Computed values

Task: estimate the r²SCAN+rVV10 result for the (0001) facet of rhombohedral Ta2Mo2O11 (R-3m) (O termination above Mo).
Answer: cleavage energy Ecl 32.5 meV Å⁻² and half the trace of the surface stress tensor (tensile positive) -0.4 N/m

Q: What does HSE give for the (311) surface of half-Heusler YAuSn (F-43m) (ending in half a plane of Au over Sn, from the bulk band edges)?
A: The ionisation energy is 3.91 eV.

Task: estimate the r²SCAN+rVV10 result for the (001) facet of orthorhombic K2Na(CO3)(HCO3)·2H2O (Pnma) (H termination above 2 O, from the bulk band edges).
Answer: ionisation energy 6.41 eV

Task: estimate the r²SCAN+rVV10 with HSE06 band edges result for an O-on-Bi substitution (OBi) in orthorhombic Ba2CaBi2 (Cmc21) (site 4a at 0 0.18 0.74).
Answer: number of unpaired electrons (q = +1) 0.00 and number of unpaired electrons (q = 0) 1

Task: estimate the r²SCAN result for the (10-11) facet of trigonal SrCa2O3 (P-3m1) (half a plane of Sr termination above O, from the bulk band edges).
Answer: EA -0.39 eV

Q: What does r²SCAN give for the (10-1) facet of monoclinic FeRuO4 (P21/c) (2 O termination above FeRu, from the bulk band edges)?
A: The EA is 6.64 eV.

Task: estimate the r²SCAN result for the (110) facet of cubic NiSi64 (P-43m) (NiSi16 termination above 16 Si).
Answer: work function 4.88 eV

Q: What does r²SCAN give for the (100) facet of tetragonal Sc4PdAg3 (P4/mmm) (half a plane of Sc termination above PdAg3)?
A: The surface formation energy is 1.57 J/m2.